Relaxed structures from a DFT study of P on Si's site next to a vacancy of C in SiC (P63mc)

They can include metastable forms and reference structures, such as a clean host or a free molecule. Learned potentials proposed many of the starting structures, and made any amorphous part.

A periodic cell (C79PSi79, charge +2, net moment 1 μB), relaxed in HSE06:
159
Lattice="-6.1558 10.6622 0 7.6948 -2.6655 -10.0772 -12.3116 -5.3311 0" pbc="T T T"
Si -1.506 2.661 -10.073
Si 1.548 2.663 -10.075
Si 0.009 5.336 -10.07
Si 3.075 5.327 -10.075
Si -3.065 5.36 -10.074
C -6.16 -5.333 -8.184
C -3.081 -5.332 -8.182
C -7.694 -2.667 -8.183
C -4.619 -2.668 -8.182
C -1.541 -2.667 -8.192
C 1.536 -2.668 -8.193
C 4.615 -2.669 -8.189
C -9.233 0 -8.188
C -6.152 0.001 -8.193
C -3.084 0.001 -8.194
C -0.003 0 -8.192
C 3.072 -0.001 -8.191
C -10.772 2.667 -8.182
C -7.691 2.667 -8.193
C -4.609 2.669 -8.21
C -1.541 2.668 -8.195
C 1.539 2.665 -8.189
C -6.158 5.325 -8.195
C -3.077 5.326 -8.196
C 0.002 5.331 -8.187
Si -4.62 -6.22 -7.569
Si -6.158 -3.556 -7.569
Si -3.076 -3.553 -7.561
Si -0.002 -3.556 -7.563
Si -7.696 -0.887 -7.56
Si -4.618 -0.891 -7.557
Si -1.54 -0.889 -7.562
Si 1.532 -0.892 -7.563
Si 4.604 -0.895 -7.582
Si -9.232 1.775 -7.56
Si -6.153 1.778 -7.564
Si -3.076 1.776 -7.562
Si 0.001 1.775 -7.56
Si 3.074 1.776 -7.561
Si -7.697 4.442 -7.557
Si -4.617 4.442 -7.563
Si -1.537 4.443 -7.559
Si 1.54 4.441 -7.558
Si -3.083 7.106 -7.564
Si -0.001 7.105 -7.56
C -7.722 -6.236 -5.666
C -9.238 -3.558 -5.664
C -3.077 -3.554 -5.662
C -10.774 -0.89 -5.663
C -7.695 -0.892 -5.663
C -4.621 -0.899 -5.654
C -1.543 -0.889 -5.667
C 1.529 -0.894 -5.669
C -12.316 1.775 -5.664
C -9.236 1.778 -5.664
C -6.158 1.775 -5.668
C -3.082 1.774 -5.669
C -0.004 1.776 -5.666
C -7.706 4.444 -5.654
C -4.623 4.438 -5.67
C -1.543 4.44 -5.666
C -6.16 7.104 -5.668
C -3.087 7.1 -5.67
C -6.159 -3.564 -5.633
C -10.783 4.444 -5.633
Si -6.193 -5.353 -5.17
Si 3.052 -0.001 -5.055
Si -1.552 7.973 -5.055
Si -7.709 -2.664 -5.049
Si -4.604 -2.673 -5.042
Si -1.533 -2.662 -5.044
Si -9.237 -0.002 -5.045
Si -6.158 -0.002 -5.041
Si -3.078 0 -5.042
Si -0.007 0.001 -5.045
Si -10.778 2.652 -5.049
Si -7.697 2.664 -5.041
Si -4.619 2.663 -5.042
Si -1.543 2.663 -5.043
Si 1.532 2.666 -5.044
Si -9.234 5.346 -5.042
Si -6.157 5.33 -5.042
Si -3.084 5.323 -5.045
Si -0.004 5.324 -5.044
Si -4.623 7.992 -5.045
C -9.25 -5.349 -3.165
C -10.771 -2.667 -3.153
C -7.673 -2.692 -3.16
C -12.313 0.002 -3.153
C -9.232 0.001 -3.153
C -6.153 -0.012 -3.152
C -3.078 0.001 -3.153
C -0.002 0 -3.154
C -13.875 2.658 -3.165
C -10.784 2.697 -3.16
C -7.704 2.673 -3.152
C -4.622 2.662 -3.153
C -1.54 2.666 -3.152
C -6.157 5.328 -3.153
C -3.083 5.326 -3.154
C -7.686 8.002 -3.152
C -4.623 7.991 -3.154
C -4.588 -2.691 -3.126
C -9.241 5.369 -3.126
Si -10.791 -4.437 -2.516
Si -7.785 -4.436 -2.513
Si -12.314 -1.778 -2.519
Si -9.243 -1.78 -2.514
Si -6.153 -1.781 -2.506
Si -3.042 -1.759 -2.506
Si -13.857 0.868 -2.517
Si -10.78 0.881 -2.514
Si -7.695 0.888 -2.517
Si -4.616 0.888 -2.519
Si -1.538 0.893 -2.519
Si -15.411 3.54 -2.518
Si -12.351 3.47 -2.513
Si -3.081 3.549 -2.52
Si -9.235 3.557 -2.506
Si -6.156 3.554 -2.518
Si -7.661 6.242 -2.505
Si -4.617 6.216 -2.518
P -10.69 6.267 -2.487
Si -6.15 8.89 -2.517
C -12.312 3.569 -0.65
C -10.741 6.237 -0.661
C -10.769 -4.442 -0.626
C -12.31 -1.776 -0.624
C -9.232 -1.78 -0.626
C -6.152 -1.778 -0.624
C -13.849 0.89 -0.626
C -10.774 0.892 -0.626
C -7.695 0.888 -0.627
C -4.616 0.888 -0.626
C -1.535 0.891 -0.624
C -15.392 3.552 -0.629
C -9.232 3.558 -0.624
C -6.156 3.555 -0.626
C -3.077 3.554 -0.624
C -13.837 6.211 -0.65
C -7.682 6.225 -0.622
C -4.613 6.219 -0.624
C -9.223 8.892 -0.622
C -6.153 8.888 -0.623
Si -12.311 -5.33 0.001
Si -10.774 -2.666 0.001
Si -7.691 -2.658 -0.002
Si -12.313 -0.001 0.001
Si -9.231 0.001 -0.001
Si -6.155 0.006 -0.001
Si -3.075 0.008 -0.002
Si -13.863 2.664 -0.002
Si -10.764 2.665 -0.002
Si -7.689 2.663 0
Si -4.617 2.666 -0.005
Si -1.539 2.667 -0.007
Si -15.396 5.321 -0.002
Si -12.304 5.335 -0.014
Si -3.078 5.329 0

A periodic cell (C79PSi79, charge +1), relaxed in HSE06:
159
Lattice="-6.1558 10.6622 0 7.6948 -2.6655 -10.0772 -12.3116 -5.3311 0" pbc="T T T"
Si 0.002 -5.319 -10.056
Si 1.542 -2.661 -10.076
Si -6.166 -0.005 -10.057
Si -3.067 -0.005 -10.056
Si 0.004 -0.001 -10.074
Si -7.704 2.659 -10.057
Si -1.532 2.658 -10.054
Si -3.08 5.341 -10.055
Si -4.617 2.666 -10.026
C -6.153 -5.331 -8.233
C -3.073 -5.328 -8.207
C -7.698 -2.663 -8.208
C -4.611 -2.664 -8.207
C -1.537 -2.665 -8.191
C 1.542 -2.663 -8.187
C 4.62 -2.67 -8.209
C -9.235 -0.001 -8.186
C -6.159 -0.002 -8.175
C -3.075 -0.003 -8.174
C 0.004 -0.001 -8.186
C 3.078 0.004 -8.209
C -10.773 2.66 -8.208
C -7.698 2.663 -8.175
C -4.618 2.665 -8.156
C -1.538 2.662 -8.174
C 1.538 2.666 -8.192
C -6.156 5.335 -8.174
C -3.079 5.336 -8.173
C -0.002 5.329 -8.19
Si -4.618 -6.219 -7.613
Si -6.155 -3.557 -7.613
Si -3.077 -3.555 -7.57
Si 0.002 -3.549 -7.553
Si -7.698 -0.894 -7.557
Si -4.618 -0.895 -7.556
Si -1.533 -0.891 -7.553
Si 1.548 -0.886 -7.563
Si 4.622 -0.886 -7.615
Si -9.24 1.777 -7.557
Si 0.004 1.775 -7.554
Si 3.08 1.777 -7.573
Si -7.701 4.445 -7.556
Si -1.539 4.443 -7.552
Si 1.537 4.441 -7.56
Si -3.073 7.116 -7.558
Si 0 7.109 -7.572
Si -6.161 1.774 -7.541
Si -3.076 1.773 -7.541
Si -4.618 4.448 -7.541
C -7.654 -6.197 -5.727
C -9.228 -3.555 -5.673
C -6.156 -3.597 -5.726
C -3.08 -3.557 -5.67
C -10.773 -0.889 -5.665
C -7.692 -0.904 -5.658
C -4.624 -0.91 -5.658
C -1.53 -0.892 -5.66
C 1.564 -0.884 -5.664
C -12.311 1.781 -5.672
C -9.246 1.786 -5.658
C -6.162 1.775 -5.651
C -3.08 1.769 -5.652
C 0.005 1.776 -5.662
C -7.716 4.446 -5.657
C -1.54 4.443 -5.66
C -10.809 4.463 -5.725
C -4.621 4.45 -5.651
C -6.152 7.113 -5.66
C -3.063 7.128 -5.66
Si -9.204 -5.325 -5.054
P -6.155 -5.331 -5.081
Si -7.687 -2.689 -5.052
Si -4.625 -2.693 -5.051
Si -13.831 2.687 -5.053
Si -10.79 2.683 -5.051
Si -1.538 -2.667 -5.042
Si -9.237 -0.002 -5.042
Si -6.157 -0.007 -5.036
Si -3.078 -0.013 -5.039
Si 0.014 -0.001 -5.043
Si -7.702 2.667 -5.035
Si -4.618 2.667 -5.035
Si -1.538 2.662 -5.041
Si 1.543 2.664 -5.047
Si -9.261 5.336 -5.049
Si -6.167 5.336 -5.037
Si -3.074 5.343 -5.04
Si 0 5.333 -5.046
Si -4.61 8.002 -5.04
C -9.166 -5.34 -3.155
C -10.76 -2.669 -3.157
C -7.656 -2.711 -3.153
C -4.658 -2.719 -3.152
C -12.31 0.01 -3.157
C -9.23 0.001 -3.153
C -3.083 -0.02 -3.153
C 0.022 -0.005 -3.155
C -13.825 2.728 -3.154
C -10.794 2.72 -3.153
C -4.617 2.67 -3.15
C -1.536 2.663 -3.155
C -9.301 5.32 -3.151
C -6.177 5.332 -3.15
C -3.074 5.352 -3.153
C -7.704 7.989 -3.153
C -4.613 8.001 -3.152
C -6.155 -0.005 -3.148
C -7.702 2.667 -3.147
Si -10.748 -4.441 -2.521
Si -12.306 -1.776 -2.529
Si -9.226 -1.79 -2.52
Si -6.155 -1.777 -2.509
Si -3.087 -1.801 -2.518
Si -13.838 0.908 -2.52
Si -10.78 0.899 -2.519
Si -7.692 0.89 -2.517
Si -4.615 0.888 -2.521
Si -1.532 0.88 -2.529
Si -15.389 3.555 -2.511
Si -9.235 3.553 -2.508
Si -6.16 3.555 -2.52
Si -3.074 3.562 -2.528
Si -7.72 6.221 -2.515
Si -4.626 6.225 -2.522
Si -6.156 8.88 -2.522
Si -7.661 -4.458 -2.432
Si -12.309 3.589 -2.431
Si -10.812 6.197 -2.431
C -10.765 -4.446 -0.631
C -12.304 -1.774 -0.641
C -9.224 -1.777 -0.63
C -6.155 -1.778 -0.617
C -13.848 0.897 -0.63
C -10.768 0.895 -0.63
C -7.692 0.889 -0.624
C -4.615 0.889 -0.63
C -1.536 0.884 -0.641
C -15.389 3.554 -0.619
C -12.311 3.551 -0.573
C -9.235 3.554 -0.616
C -6.159 3.555 -0.629
C -3.077 3.558 -0.64
C -13.853 6.222 -0.573
C -10.772 6.22 -0.572
C -7.704 6.215 -0.624
C -4.622 6.222 -0.631
C -9.24 8.876 -0.629
C -6.159 8.879 -0.63
Si -10.767 -2.664 -0.014
Si -12.307 0.003 -0.014
Si -9.229 0.002 -0.004
Si -3.077 -0.003 -0.017
Si 0 -0.006 -0.016
Si -4.617 2.669 -0.017
Si -1.536 2.666 -0.034
Si -6.158 5.33 -0.004
Si -3.082 5.334 -0.017
Si -7.698 7.993 -0.001
Si -4.621 7.994 0.001

A periodic cell (C79PSi79, charge +1), relaxed in HSE06:
159
Lattice="-6.1558 10.6622 0 7.6948 -2.6655 -10.0772 -12.3116 -5.3311 0" pbc="T T T"
Si -7.694 -2.663 -10.075
C -6.159 -5.352 -8.191
C -3.055 -5.333 -8.193
C -7.697 -2.663 -8.19
C -4.617 -2.67 -8.192
C -1.53 -2.667 -8.192
C 1.562 -2.719 -8.192
C 4.593 -2.728 -8.19
C -9.254 0.005 -8.188
C -6.151 0.02 -8.191
C -3.077 0.005 -8.191
C -0.001 -0.001 -8.191
C 3.077 -0.009 -8.191
C -10.774 2.661 -8.188
C -7.686 2.672 -8.193
C -4.574 2.719 -8.193
C -1.575 2.71 -8.19
C 1.528 2.669 -8.189
C -6.087 5.341 -8.194
C -0.064 5.34 -8.188
Si -4.606 -6.224 -7.56
Si -6.161 -3.562 -7.567
Si -3.072 -3.555 -7.566
Si 0.003 -3.554 -7.552
Si -7.7 -0.881 -7.561
Si -4.618 -0.887 -7.566
Si -1.54 -0.89 -7.56
Si 1.548 -0.899 -7.555
Si 4.605 -0.908 -7.557
Si -9.232 1.781 -7.556
Si -6.146 1.801 -7.558
Si -3.077 1.778 -7.552
Si -0.005 1.79 -7.553
Si 3.074 1.777 -7.56
Si -7.667 4.44 -7.558
Si 1.517 4.44 -7.552
Si -4.575 4.466 -7.474
Si -1.57 4.457 -7.468
Si -3.079 7.073 -7.469
Si 0.001 7.108 -7.546
C -7.698 -6.229 -5.668
C -9.24 -3.557 -5.669
C -6.16 -3.558 -5.678
C -3.074 -3.556 -5.677
C -10.778 -0.886 -5.661
C -7.696 -0.886 -5.67
C -4.617 -0.886 -5.677
C -1.539 -0.889 -5.668
C 1.537 -0.895 -5.664
C -12.31 1.777 -5.654
C -9.229 1.78 -5.663
C -6.149 1.786 -5.668
C -3.077 1.781 -5.661
C -0.005 1.778 -5.662
C -10.768 4.441 -5.669
C -7.683 4.444 -5.668
C -6.151 7.106 -5.662
C -4.616 4.442 -5.614
C -1.534 4.44 -5.609
C -3.077 7.112 -5.611
Si -6.157 -5.333 -5.055
Si -7.698 -2.668 -5.056
Si -4.618 -2.667 -5.071
Si -6.154 0.004 -5.055
Si -9.228 5.331 -5.054
Si -1.539 -2.667 -5.049
Si -12.301 0.007 -5.014
Si -9.232 0.002 -5.041
Si -3.08 -0.001 -5.05
Si -0.003 -0.002 -5.041
Si 3.077 -0.002 -5.041
Si -13.839 2.67 -5.016
Si -10.766 2.669 -5.036
Si -7.69 2.668 -5.039
Si -4.614 2.657 -5.02
Si -1.54 2.653 -5.016
Si 1.538 2.665 -5.038
Si -6.161 5.338 -5.02
Si -3.076 5.331 -4.988
Si -4.627 8.001 -5.018
C -9.235 -5.333 -3.153
C -7.698 -2.669 -3.171
C -4.618 -2.667 -3.193
C -9.232 0 -3.151
C -6.154 0.005 -3.169
C -3.08 0.002 -3.165
C -0.002 -0.002 -3.151
C -12.316 5.329 -3.169
C -9.227 5.33 -3.168
C -7.693 7.993 -3.165
C -10.772 -2.666 -3.149
C -12.307 0.002 -3.134
C -13.846 2.668 -3.135
C -10.77 2.668 -3.147
C -7.692 2.667 -3.149
C -4.614 2.664 -3.138
C -1.539 2.66 -3.135
C -6.156 5.333 -3.138
C -3.076 5.332 -3.118
C -4.622 7.998 -3.136
Si -6.154 -1.778 -2.576
Si -3.083 -1.781 -2.571
Si -10.772 6.222 -2.574
Si -10.774 -4.444 -2.521
Si -7.694 -4.442 -2.534
Si -12.308 -1.78 -2.512
Si -9.228 -1.778 -2.526
Si -13.845 0.892 -2.502
Si -10.766 0.891 -2.513
Si -7.69 0.886 -2.525
Si -4.616 0.884 -2.526
Si -1.543 0.88 -2.518
Si -15.391 3.556 -2.514
Si -12.306 3.561 -2.518
Si -9.232 3.559 -2.523
Si -6.155 3.554 -2.515
Si -3.076 3.55 -2.504
Si -7.698 6.222 -2.525
Si -4.62 6.222 -2.504
Si -6.165 8.885 -2.518
C -6.119 -1.797 -0.688
C -10.772 6.262 -0.687
C -9.274 8.861 -0.683
C -10.775 -4.447 -0.626
C -12.307 -1.784 -0.619
C -9.212 -1.78 -0.625
C -13.846 0.896 -0.614
C -10.766 0.891 -0.62
C -7.682 0.879 -0.624
C -4.616 0.883 -0.628
C -1.552 0.868 -0.62
C -15.397 3.556 -0.621
C -12.303 3.575 -0.62
C -9.235 3.569 -0.622
C -6.154 3.554 -0.621
C -3.076 3.552 -0.615
C -13.848 6.221 -0.633
C -7.7 6.222 -0.627
C -4.621 6.221 -0.615
C -6.18 8.882 -0.62
Si -10.761 -2.67 -0.004
Si -7.668 -2.671 -0.016
Si -12.308 -0.002 0
Si -9.226 -0.002 -0.003
Si -6.138 -0.018 -0.013
Si -3.096 -0.023 -0.01
Si -13.849 2.678 -0.001
Si -10.77 2.671 -0.001
Si -7.691 2.667 -0.004
Si -4.616 2.663 -0.002
Si -1.54 2.654 -0.001
Si -15.39 5.332 -0.005
Si -6.159 5.332 -0.001
Si -12.303 5.358 -0.014
Si -9.241 5.354 -0.012
P -10.777 7.995 -0.041
Si -7.724 7.99 -0.009
Si -4.629 7.998 0.001
Si -6.161 10.658 0

A periodic cell (C79PSi79, net moment 1 μB), relaxed in HSE06:
159
Lattice="-6.1558 10.6622 0 7.6948 -2.6655 -10.0772 -12.3116 -5.3311 0" pbc="T T T"
Si -3.08 -5.33 -10.072
Si 4.647 -2.681 -10.056
Si -3.074 5.328 -10.076
Si -6.122 -5.353 -10.049
Si -10.632 2.549 -9.959
C -3.108 -5.282 -8.162
C -7.695 -2.66 -8.189
C 1.545 -2.666 -8.19
C 4.635 -2.67 -8.175
C -4.619 -2.64 -8.187
C -1.535 -2.648 -8.192
C -9.245 -0.035 -8.219
C -6.165 0.011 -8.194
C -3.08 0.005 -8.191
C 0.007 -0.002 -8.193
C 3.097 -0.005 -8.186
C -1.549 2.649 -8.19
C 1.538 2.646 -8.196
C -7.721 2.684 -8.213
C -4.63 2.667 -8.19
C -6.172 5.338 -8.194
C -3.083 5.327 -8.186
C -0.018 5.284 -8.194
C -6.123 -5.295 -8.146
Si -9.365 1.797 -7.777
Si -0.002 -3.547 -7.561
Si -7.705 -0.877 -7.567
Si -4.621 -0.868 -7.555
Si -1.536 -0.878 -7.557
Si 1.548 -0.89 -7.557
Si -6.185 1.786 -7.566
Si -3.088 1.775 -7.556
Si -0.002 1.77 -7.559
Si 3.083 1.775 -7.559
Si -4.63 4.444 -7.56
Si -1.552 4.42 -7.555
Si 1.533 4.421 -7.573
Si -7.716 4.451 -7.565
Si -3.073 7.103 -7.551
P -4.615 -6.188 -7.536
Si -6.154 -3.517 -7.543
Si -3.079 -3.512 -7.55
Si 4.636 -0.893 -7.544
Si -0.008 7.048 -7.536
C -9.299 1.815 -5.782
C -7.691 -6.214 -5.655
C -9.235 -3.549 -5.663
C -6.163 -3.522 -5.654
C -3.081 -3.528 -5.661
C -10.783 -0.892 -5.678
C -7.707 -0.866 -5.673
C -4.618 -0.871 -5.656
C -1.537 -0.88 -5.66
C 1.542 -0.888 -5.662
C -6.174 1.788 -5.673
C -3.084 1.779 -5.657
C -0.001 1.774 -5.661
C -4.624 4.444 -5.666
C -1.543 4.432 -5.658
C -10.783 4.505 -5.673
C -7.708 4.459 -5.675
C -6.159 7.113 -5.666
C -3.081 7.105 -5.661
C -12.33 1.774 -5.65
Si -9.258 0.031 -5.091
Si -10.792 2.688 -5.074
Si -7.733 2.674 -5.092
Si -9.234 -5.326 -5.038
Si -6.168 -5.294 -5.033
Si -1.537 -2.655 -5.037
Si -7.707 -2.641 -5.039
Si -4.619 -2.646 -5.031
Si -6.165 0.014 -5.043
Si -3.072 0.008 -5.024
Si 0.003 0.001 -5.033
Si -4.627 2.667 -5.041
Si -1.54 2.655 -5.025
Si 1.536 2.668 -5.041
Si -6.162 5.334 -5.047
Si -3.08 5.325 -5.038
Si -0.006 5.324 -5.038
Si -9.232 5.364 -5.039
Si -4.617 7.995 -5.041
Si -1.549 7.998 -5.035
C -10.773 -2.664 -3.151
C -7.698 -2.653 -3.151
C -9.239 0.018 -3.182
C -6.152 0.006 -3.152
C -10.777 2.679 -3.174
C -7.71 2.664 -3.185
C -12.311 5.341 -3.151
C -9.235 5.337 -3.154
C -6.158 5.325 -3.159
C -3.072 5.317 -3.15
C -7.693 7.994 -3.152
C -4.611 7.986 -3.155
C -9.23 -5.33 -3.149
C -4.615 -2.658 -3.144
C -12.311 -0.003 -3.149
C -3.058 0.002 -3.124
C 0.014 -0.011 -3.142
C -1.53 2.645 -3.124
C -13.851 2.666 -3.149
C -4.614 2.661 -3.15
Si -10.768 -4.442 -2.514
Si -7.694 -4.433 -2.523
Si -12.308 -1.778 -2.511
Si -9.24 -1.764 -2.529
Si -6.156 -1.77 -2.519
Si -3.072 -1.779 -2.51
Si -13.85 0.886 -2.521
Si -10.774 0.899 -2.535
Si -7.698 0.894 -2.536
Si -4.607 0.886 -2.512
Si -1.501 0.866 -2.466
Si -6.161 3.545 -2.536
Si -3.069 3.54 -2.509
Si -15.389 3.552 -2.521
Si -12.313 3.56 -2.527
Si -9.237 3.556 -2.533
Si -10.771 6.226 -2.518
Si -7.692 6.216 -2.522
Si -4.613 6.204 -2.528
Si -6.149 8.871 -2.521
C -10.746 -4.437 -0.623
C -12.305 -1.776 -0.615
C -9.237 -1.77 -0.623
C -6.151 -1.776 -0.624
C -13.847 0.886 -0.626
C -10.77 0.893 -0.635
C -7.688 0.887 -0.636
C -4.592 0.878 -0.617
C -9.231 3.548 -0.635
C -6.15 3.537 -0.636
C -3.053 3.527 -0.608
C -15.39 3.55 -0.628
C -12.31 3.556 -0.631
C -13.835 6.226 -0.633
C -10.766 6.218 -0.624
C -7.691 6.201 -0.629
C -4.604 6.183 -0.639
C -6.143 8.83 -0.643
C -9.223 8.875 -0.616
C -1.457 0.838 -0.518
Si -7.694 -2.661 -0.006
Si -15.377 -0.017 0
Si -12.307 0.006 -0.001
Si -9.23 0.008 -0.005
Si -6.145 -0.001 -0.003
Si -13.85 2.666 -0.006
Si -10.772 2.668 -0.006
Si -7.691 2.66 -0.007
Si -4.605 2.653 0.001
Si -15.37 5.338 -0.014
Si -12.307 5.333 -0.003
Si -9.232 5.322 -0.003
Si -6.151 5.312 -0.009
Si -7.689 7.974 -0.004
Si -4.608 7.953 -0.021
